First-principles data

| Formula | Space group | System | Method | Remark | Result |
|---|---|---|---|---|---|
| CsCl-type ruthenium monoaluminide | - | niobium on the aluminum site (Nb<sub>Al</sub>) | RPBE | not checked against measurements | diagonal component of the isotropic elastic dipole tensor, P<sub>11</sub> = P<sub>22</sub> = P<sub>33</sub> (positive for lattice expansion) 6.1 eV |
| amorphous InGaO_x (In/Ga = 3/1) | - | O atom (bonded to 3 In and 1 Ga; 3.94 Å from the defect) at an O vacancy holding two H (charge +2; as one H on metal and a hydroxyl; the missing O was bonded to 1 In and 2 Ga; nearest metals In at 1.8 Å, Ga at 1.8 Å, Ga at 2.7 Å, Ga at 2.9 Å and Ga at 3.5 Å) | DFT-r2SCAN | not checked against measurements; a learned potential made the glass; without the cell's charged background, about 0.2 eV higher per unit of positive charge; with the core hole its sign may differ | initial-state O 1s core-level binding energy shift relative to the O average in the defect-free film -0.20 eV; initial-state O 1s core-level shift (CLS) from the same atom's binding energy in the pristine structure 0.03 eV |
| amorphous InGaZnO<sub>4</sub> surface with OH at an areal density of 6.9 nm⁻² | - | Cl atom (in Cl2Hf; bonded to Hf; one of 2 alike) of the adsorbed product of the step O-H* + O-HfCl3* → (O)2HfCl2* + HCl (earlier: HfCl4 binds at O-H and loses Cl as HCl), adsorbate coverage of 0.86 per nm² | r²SCAN ΔSCF on r²SCAN+rVV10 geometries | not checked against measurements; one small patch, and a learned potential made the glass; the surface is metastable, as it has a lower form; the product may have lower forms | ΔBE(Cl 2p3/2) vs. Cl bonded to Hf in HfCl<sub>4</sub>(g) -2.60 eV; ΔBE_initial(Cl 2p3/2) vs. Cl bonded to Hf in HfCl<sub>4</sub>(g) -1.85 eV; final-state contribution to the Cl 2p3/2 core-level shift relative to Cl bonded to Hf in gas-phase HfCl<sub>4</sub> -0.75 eV |
| B19 MoRh | Pmma | r²SCAN geometry, b < a < c setting | r²SCAN + Boltzmann transport with a constant mean free path | this method missed its lab check; the lattice has imaginary phonons at 295 K in one or more functionals | weak-field ordinary Hall coefficient at 295 K with the magnetic field along the a axis 1.75 ×10⁻¹⁰ m³/C; 295 K ordinary Hall coeff. (low field, B along b, − for electrons, + for holes) 1.82 ×10⁻¹⁰ m³/C; low-field ordinary R<sub>H</sub> (295 K, H ∥ c) 0.648 ×10⁻¹⁰ m³/C; ordinary ⟨R<sub>H</sub>⟩ (295 K, B → 0, orientation average) 1.41 ×10⁻¹⁰ m³/C |
| bare TiSi<sub>2</sub>(001) in the C54 phase | - | reaction Hf(NMe2)4 → C8H23HfN4* + H* (by C-H scission; Hf(NMe2)4 = tetrakis(dimethylamido)hafnium) at a full inhibitor layer of butanethiol (bound by BuSH → C4H9S* + H*; 5.1 per nm²), 10 Pa gas pressure, 1.57 nm² cell | transition-state theory on optB88-vdW//r²SCAN+rVV10 | not checked against measurements; a higher saddle may lie on the way; a product has no bond to the surface, and might desorb; an unconfirmed saddle; the slab has a lower form; with estimated vibrations | log10 of the reverse rate constant in s⁻¹ at 250 °C -1.4 |
| aqueous [VO(O2)(OH)2]⁻ | - | roughly square pyramidal, singlet, ligand bound by 2 O; ligand, in any protonation state: peroxide | B3LYP-D4/C-PCM with no outer waters | - | bond length between V and the ligand O atom 1.858 Å; bond distance between vanadium and the oxo oxygen 1.599 Å; V–O<sub>OH</sub> distance 1.825 Å |
| Ru_6 cluster on 1L-MoS<sub>2</sub> | - | lowest-energy flat-lying configuration | r²SCAN+rVV10 | the flat form isn't level | shortest Ru-Ru distance in the cluster 2.45 Å; distance to the nearest surface S atom 2.16 Å; Q<sub>Bader</sub> of the cluster 1.18 e; total Hirshfeld spin moment of the cluster 0.2 Bohr magnetons; E<sub>adh</sub>, frozen free-cluster reference (positive = bound) 7.82 eV |
| amorphous GaZnO_x (Ga/Zn = 1/5) | - | metal with the most spin at an O vacancy holding one H (charge 0; with one electron trapped on metals) | DFT-r2SCAN | not checked against measurements; a learned potential made the glass; the isotropic part lacks core polarization; such forms are almost never the stable ones; most sites may ionize in a larger cell | isotropic ⁶⁷Zn hyperfine coupling (mean over 5 sites where that is Zn) 384 MHz; isotropic ⁶⁷Zn hyperfine coupling (lowest of 5 sites where that is Zn) 331 MHz; isotropic ⁶⁷Zn hyperfine coupling (highest of 5 sites where that is Zn) 502 MHz; scatter (1σ) of the isotropic ⁶⁷Zn hyperfine coupling (over 5 sites where that is Zn) 70 MHz |
| isolated system of one neutral xenon atom and one neutral tungsten atom | - | head-on approach along the lowest potential curve found, at the stated c.m. energy | scalar-relativistic r²SCAN | not checked against measurements; lacks spin-orbit coupling, which matters here | turning-point distance for a collision energy of 1 eV 2.489 Å; turning-point distance for a collision energy of 3 eV 2.222 Å; turning-point distance for a collision energy of 10 eV 1.890 Å; turning-point distance for a collision energy of 30 eV 1.604 Å; turning-point distance for a collision energy of 100 eV 1.290 Å |
| bare Ir(111) | - | C atom (in C10H8Ru; bonded to 2 C and Ru, and to Ir of the surface; one of 2 alike) of reacted RuCp2 (split into C10H8Ru (on Ir) and 2 × H (on Ir)), coverage 0.98 per nm² | PBEsol ΔSCF on r²SCAN+rVV10 geometries | not checked against measurements; other products may be lower | C 1s core-electron binding energy shift (ΔCEBE) from C attached to H, 2 C and Ru in an isolated RuCp2 molecule after adding the work function of the surface without adsorbate -0.08 eV |
| amorphous Si<sub>2</sub>N<sub>2</sub>O with one added Cu atom | - | charge state q = +1, arithmetic mean over cells | PBEsol on r²SCAN geometries | not checked against measurements; a learned potential made the glass; the guest binds to a flaw of the glass in some cells | energy barrier to migrate 10 Å from the most stable site 1.80 eV |
| the reaction Ti(NH2)I4* → Ti(HI)(NH)I3* on N/Ti-terminated TiN(100) | - | - | RPBE//rev-vdW-DF2 | further bonds break past the saddle | forward activation barrier from the adsorbed reactant 1.17 eV |
| gas-phase reaction W(NEt2)5 → WH(NEt2)4 + EtN=CHMe | - | - | ωB97M-V//PBE0-D3(BJ) | not checked against measurements | one-step enthalpy of the transition state relative to the reactants at 298 K 153.8 kJ mol⁻¹; one-step free-energy barrier, ΔG‡, at T = 298 K and p = 1 bar 154 kJ mol⁻¹; one-step free-energy barrier, ΔG‡, at T = 500 K and p = 1 bar 153 kJ mol⁻¹; one-step free-energy barrier, ΔG‡, at T = 700 K and p = 1 bar 153 kJ mol⁻¹ |
| a-HfO<sub>2</sub> slab with 6.7 surface OH per nm² | - | reaction [C5H7O2]* + Hf(OtBu)4 → OtBu* + [C5H7O2]Hf(OtBu)3* (Hf(OtBu)4 = tetrakis(tert-butoxo)hafnium) at a full inhibitor layer of acetylacetone (enol) (bound by Hacac + OH* → C5H7O2* + H2O; 3.3 per nm²), less one molecule per cell,, 1.19 nm² supercell | HSE06-D3(BJ)//r²SCAN+rVV10 | not checked against measurements; one patch of a glass that a learned potential made | reaction energy from the separated reactants to the adsorbed products 0.08 eV |
| Si<sub>3</sub>Ge (space group P-4m2) in which Sb replaces 3.12% of the Ge atoms (3.8×10²⁰ cm⁻³) | - | ordered alloy phase, periodic dopants in the neutral charge state, undoped r2SCAN lattice vectors, spin-orbit effects omitted | HSE06 on r²SCAN geometries | this method missed its lab check | theoretical change in the gap between the host-like VBM and CBM on doping -0.068 eV |
| Ba1 Zn5 | Cmcm | DFT structure at the r2SCAN level, a axis longest and c shortest | DFT-HSE06 | - | average Fermi velocity 6.66 ×10⁵ m/s |
| c-elemental silicon | - | complex of substitutional gold and hydrogen at an interstitial site (Au<sub>Si</sub>–H<sub>i</sub>), charge +1, spin 1/2, about C1 symmetry, nucleus: Si with 3 Si at 2.32 to 2.39 Å and 1 Au at 2.36 Å, 4.01 Å from the atom with the most spin | DD-PBE0 on HSE06 geometries | - | Voronoi spin population of the atom 0.055 electrons |
| isolated system of one neutral iron atom and one neutral ruthenium atom | - | lowest state found, referenced to the free atoms | scalar-relativistic MP2 | not checked against measurements; less sure, as one determinant describes the pair poorly | interatomic potential energy U(r) at r = 1 Å 99.42 eV; interatomic potential energy U(r) at r = 1.8 Å -1.397 eV; interatomic potential energy U(r) at r = 2 Å -1.157 eV |
| perovskite KNbO3 | - | stress-free, space group R3m, pseudocubic axes a ≤ b ≤ c | r²SCAN+rVV10 | one mode may be slightly unstable | lattice constant a 4.006 Å; unit-cell edge length b 4.007 Å; unit-cell dimension c 4.007 Å; cell volume divided by the number of formula units 64.34 Å^3 |
| HfCp(NMe2)3 adsorbed on bare MgO(100) | - | undissociated, 0.71 molecules/nm² | RPBE-D3//r²SCAN+rVV10 | not checked against measurements | adsorbate binding energy E<sub>b</sub> (more negative = stronger binding) -1.34 eV |
| Al5 Mo1 | R-3c | V_Al-V_Mo divacancy | r²SCAN + transition-state theory with r²SCAN vibrations | this method missed its lab check on diffusion in compounds; a lower path may exist; uses lower magnetic states in which it wasn't relaxed | log10 of the basal-plane defect diffusion coefficient in cm²/s at 300 °C -32.9 |
| amorphous InGaZnO_x (In/Ga/Zn molar ratio 10/1/1) | - | In atom (neighbours O at 2.04, 2.06, 2.07, 2.21 and 2.23 Å; nearest metal In at 3.08 Å; 4.57 Å from the defect) at an O vacancy (charge +1; the missing O was bonded to 3 In; nearest metals In at 1.7 Å, In at 2.2 Å, In at 2.3 Å, In at 3.2 Å and In at 3.6 Å) | DFT-r2SCAN | a learned potential made the glass; this form is never the stable one in HSE06 | integrated s spin density within the atom's PAW sphere 0.002 electrons; p-orbital spin population in the atom's PAW sphere 0.002 electrons; on-site d spin population (PAW sphere) 0.002 electrons |
| reaction of Al(CH<sub>3</sub>CH(CH<sub>2</sub>)CH<sub>3</sub>)2* with TaI<sub>5</sub>* to form Al(CH<sub>3</sub>CH(CH<sub>2</sub>)CH<sub>3</sub>)2I* and TaI<sub>4</sub>* on Al-terminated Al<sub>3</sub>Ta(110) | - | - | harmonic transition-state theory on RPBE//rev-vdW-DF2 | close to its periodic image, so may depend on the cell's size; a lower minimum lies just before the saddle | log10 of the forward reaction rate per site in s⁻¹ at unit coverages and 200 °C 9.8; log10 of the forward reaction rate per site in s⁻¹ at unit coverages and 300 °C 10.1; log10 of the forward reaction rate per site in s⁻¹ at unit coverages and 400 °C 10.4 |
| rocksalt-structured MgO/CaO superlattice with (111) interfaces | - | period of 1 + 1 cation planes, relaxed to zero stress | DFT-PBEsol | not checked against measurements | energy relative to 0.5 rock-salt MgO + 0.5 rock-salt CaO 156.2 meV per formula unit |